Compound; Symmetry; Functional; Volume [Å³/atom]
Y3ZrRh4; P4/mmm; PBEsol; 18.9